bare tetragonal SrTiO3(001), TiO2-ended, etch step CH3F(g) → CH3 (on 1 O) + F (on 1 Ti) (CH3F breaking its C-F bond), 1.21 nm² cell / transition-state theory on ωB97M-V//r²SCAN+rVV10 (remark: not checked against measurements) / log10 of the rate in s⁻¹ at which a free site reacts over the barrier with the gas at 1 Torr, 250 °C -10.0 / log10 of the rate in s⁻¹ at which a free site reacts over the barrier with the gas at 1 Torr, 600 °C -5.0 / log10(k/s⁻¹) from the adsorbed state at 25 °C -19.3 / log10(k/s⁻¹) from the adsorbed state at 250 °C -5.8 / log10(k/s⁻¹) from the adsorbed state at 600 °C 1.4
clean Ge(001) 2×1, reaction SiH3Cl(g) → SiH2Cl* + H* (dissociative adsorption) at the two atoms of one dimer (bare Ge and bare Ge), periodic surface cell, 2.56 nm² / transition-state theory on HSE06-D3(BJ)//r²SCAN+rVV10 (remark: r2SCAN+rVV10 missed its lab check on barriers) / decadic logarithm of the rate per available site in 1/s, from the gas phase over the barrier, at 1 Torr and 300 °C 1.5 / decadic logarithm of the rate per available site in 1/s, from the gas phase over the barrier, at 1 Torr and 400 °C 1.6 / decadic logarithm of the rate per available site in 1/s, from the gas phase over the barrier, at 1 Torr and 500 °C 1.7 / log10(k/s⁻¹) from the adsorbed state at 300 °C 8.3 / log10(k/s⁻¹) from the adsorbed state at 400 °C 8.8 / log10(k/s⁻¹) from the adsorbed state at 500 °C 9.3
adsorbate-free anatase TiO2(101), etch step *Ti + *OH + HCl(g) → *Ti-Cl + H2O(g) (HCl turning OH into H2O; once the site has reacted with 1 HCl), 1.16 nm^2 surface supercell / transition-state theory on r²SCAN+rVV10 (remark: not checked against measurements; the barrier may be largely the molecule's release from another site; the products lie above the transition state) / log10 of the rate in s⁻¹ at which a free site reacts over the barrier with the gas at 1 Torr, 250 °C 4.4 / log10 of the rate in s⁻¹ at which a free site reacts over the barrier with the gas at 1 Torr, 600 °C 3.8 / log10(k/s⁻¹) from the adsorbed state at 25 °C 4.0 / log10(k/s⁻¹) from the adsorbed state at 250 °C 7.9 / log10(k/s⁻¹) from the adsorbed state at 600 °C 9.9
clean InN(0001)-2×2 with In adatoms, reaction SiH4(g) → SiH3* + H* (dissociative adsorption; SiH3 goes to the In adatom and H to the In rest atom) at an adatom and the nearest rest atom (bare In and bare In), 1.30 nm² cell / transition-state theory on HSE06-D3(BJ)//r²SCAN+rVV10 (remark: r2SCAN+rVV10 missed its lab check on barriers; other bonds change too) / decadic logarithm of the rate per available site in 1/s, from the gas phase over the barrier, at 1 Torr and 550 °C 4.8 / decadic logarithm of the rate per available site in 1/s, from the gas phase over the barrier, at 1 Torr and 700 °C 4.5 / log10(k/s⁻¹) from the adsorbed state at 400 °C 10.3 / log10(k/s⁻¹) from the adsorbed state at 550 °C 10.4 / log10(k/s⁻¹) from the adsorbed state at 700 °C 10.4